C13H19NO in Cc, monoclinic | r2SCAN+rVV10 shifted to the HSE06 gap | onset of direct absorption at 1 per μm 5.74 eV | calculated onset above band gap 0.02 eV | onset of direct absorption at 10 per μm 5.95 eV | direct absorption at 589 nm 0.00 per μm | efficiency of an ideal solar cell 0.5 μm thick by direct absorption 0.0 %